DFT results

Task: estimate the PET-OMat-S+D3(BJ) (machine-learned potential) result for the (0001) surface of SnO2 [P3221] (8.5 Å film).
Answer: surface energy 0.78 J/m²

Task: estimate the DFT (LDA) result for orthorhombic PtSi.
Answer: density of states within about 0.4 eV of the Fermi level 0.248 states/eV per atom

Q: What does DFT-PBE give for the (10-10) surface of MgSiN2 [R-3m] (6.5 Å film) (remark: doubtful: it includes the strain energy of another functional's geometry)?
A: The surface energy is 3.09 J/m².

Q: What does DFT-PBEsol give for TaN [P63/mmc]?
A: The density of states within about 0.4 eV of the Fermi level is 0.244 states/eV per atom.

Task: estimate the PBE+D3 result for a (11-20) slab of SrAl2Si2 [P-3m1] (slab thickness = 8.4 Å) (remark: doubtful: it includes the strain energy of another functional's geometry).
Answer: surface energy 0.96 J/m²

Q: What does DFT-r2SCAN give for a freestanding sheet of Nb2MoWSe8 (remark: doubtful: the cells may differ in a second way, such as a distortion that only some of them made, so their differences needn't come from the stated change)?
A: The energy of mixing from NbWSe4 and NbMoSe4 as such sheets is -2.610 meV/atom.

Q: What does PBE+D3(BJ) give for HfTiS2Se2 [Pm]?
A: The mean spacing of the layers is 5.837 Å.

Q: What does DFT (LDA) give for Si substituting for As in zinc-blende AlAs [F-43m] (1 in 16) (remark: doubtful: it includes the strain energy of another functional's geometry)?
A: The substitution energy is 2.17 eV.

Task: estimate the DFT (LDA) result for Te substituting for P (Te_P) (9-fold site) in LiCo6P4 [P-6m2] (25% Te doping).
Answer: density of states within about 0.4 eV of the Fermi level 0.653 states/eV per atom

Task: estimate the MACE-MPA-0 (machine-learned potential) result for Zn3CdGe2Si2O12 [P1].
Answer: transverse speed of sound in a polycrystal 4.201 km/s and elastic Debye temperature 659.4 K

Q: What does PBE0 give for P substituting for S (P_S) (next to 1 Zn) in Y4MgZnS8 [F-43m] (12.5% P doping)?
A: The calculated widest gap near the Fermi level is 0.730 eV, the calculated gap between filled and empty levels is 0.000 eV, the net spin moment of the cell is 1 μB and the largest spin moment on one atom is 0.337 μB.

Task: estimate the DFT-PBE result for Ag5W3 [Im-3m].
Answer: formation energy 1.05 eV per atom